Calculations on In2O3 (Ia-3) with I on 4.17% of the O sites (1.9×10²¹ cm⁻³) (periodic array of neutral dopants, at the undoped r2SCAN lattice, no spin-orbit coupling) with LAK on r2SCAN geometries (remark: not checked against measurements) yield a Fermi energy E$_F$ above the conduction-band minimum (CBM) of 1.619 eV. With r2SCAN + T-matrix and Boltzmann transport, we obtain for a substitutional magnesium impurity at the silicon site in zinc-blende GeSi (chemically ordered model, uncharged defect, 2 unpaired e⁻) (remark: this method missed its lab check; leaves out scattering by the defect's spin or reorientation; the change in the bonds probably reaches beyond the atoms calculated; rough, as its electronic state depends on the k-points; the real, disordered material conducts heat much less well; sensitive to a small gap between the defect's levels) a 300 K lattice thermal conductivity at a defect density of 1E17 cm-3 of 127 W/m-K, a lattice thermal conductivity at 300 K for a defect concentration of 1 × 10¹⁸ cm⁻³ of 120 W/m-K, a phononic thermal conductivity at 300 K with 1 × 10¹⁹ defects per cubic centimetre of 90.7 W/m-K, a lattice thermal conductivity at 300 K for a defect concentration of 1 × 10²⁰ cm⁻³ of 41.6 W/m-K and a 300 K lattice thermal conductivity at a defect density of 1E21 cm-3 of 14.0 W/m-K. With r2SCAN meta-GGA, we obtain for hydrogen diffusing interstitially in N$_3$Nb$_4$ (I4/mmm, no. 139) ((001) in-plane diffusion, highest-lying saddle configuration, hydrogen neighboured by 1 N) a H Bader charge of 0.26 e and a Bader atomic volume of hydrogen of 1.7 Å^3. Calculations on an antiparallel bilayer of H-WTe2 in AbA CbC stacking (stacking order: bottom → top, anions: uppercase) with HSE06-D3(BJ) on r2SCAN+rVV10 geometries (remark: not checked against measurements; sensitive to the layer spacing, which this method didn't relax) yield a stacking energy relative to AbA BaB of 77.55 meV per unit cell.